Within r2SCAN ΔSCF, the metal atom (of those within 4 Å) whose 1s level changes most at an O vacancy (charge +2) in non-crystalline In-Zn oxide of metal composition In:Zn = 2:1 (remark: not checked against measurements; a learned potential made the glass; some sites include a lasting rearrangement of the glass) is found to have a scatter (1σ) of the core-level Zn 2p binding-energy shift (over 11 sites where that is Zn) of 0.34 eV.

The nearest metal to an H on metal at an O vacancy holding one H (charge -1; with two electrons trapped on metals) in non-crystalline In-Zn oxide of metal composition In:Zn = 1:3 was studied in LAK ΔSCF on r2SCAN geometries (remark: not checked against measurements; a learned potential made the glass; most sites may ionize in a larger cell; some sites aren't minima in HSE06; some sites include a lasting rearrangement of the glass; most sites are probably less stable than at charge +1), where its scatter (1σ) of the core-level Zn 2p binding-energy shift (over 23 sites where that is Zn) equals 0.23 eV.

Within HSE06 ΔSCF on r2SCAN geometries, a metal with a share of the trapped electrons at interstitial H (charge -1; with two electrons trapped on metals) in amorphous InGaZnO_x (In/Ga/Zn molar ratio 2/1/3) (remark: not checked against measurements; a learned potential made the glass; most sites may ionize in a larger cell; some sites include a lasting rearrangement of the glass; most sites are probably less stable than at charge +1) is found to have a scatter (1σ) of the core-level Zn 2p binding-energy shift (over 12 sites where that is Zn) of 0.28 eV.

The nearest metal to an H on metal at interstitial H (charge -1) in amorphous InGaZnO_x (In/Ga/Zn molar ratio 2/3/1) was studied in LAK ΔSCF on r2SCAN geometries (remark: not checked against measurements; a learned potential made the glass; some sites include a lasting rearrangement of the glass; most sites probably have a lower form), where its scatter (1σ) of the core-level Zn 2p binding-energy shift (over 6 sites where that is Zn) equals 0.40 eV.

Within HSE06 ΔSCF on r2SCAN geometries, a random atom in non-crystalline Ga-Zn oxide of metal composition Ga:Zn = 1:1 (non-defective) (remark: not checked against measurements; a learned potential made the glass) is found to have a scatter (1σ) of the core-level Zn 2p binding-energy shift (over 16 sites) of 0.43 eV, a core-level Zn 2p binding-energy shift (relative to its element's mean in the defect-free film, mean over the 11 sites where it's bonded to 4 O) of 0.12 eV and a core-level Zn 2p binding-energy shift (relative to its element's mean in the defect-free film, mean over the 3 sites where it's bonded to 5 O) of -0.18 eV.

A random atom in non-crystalline In-Zn oxide of metal composition In:Zn = 1:2 (non-defective) was studied in LAK ΔSCF on r2SCAN geometries (remark: not checked against measurements; a learned potential made the glass), where its scatter (1σ) of the core-level Zn 2p binding-energy shift (over 14 sites) equals 0.22 eV, its core-level Zn 2p binding-energy shift (relative to its element's mean in the defect-free film, mean over the 9 sites where it's bonded to 4 O) equals 0.07 eV and its core-level Zn 2p binding-energy shift (relative to its element's mean in the defect-free film, mean over the 3 sites where it's bonded to 5 O) equals -0.02 eV.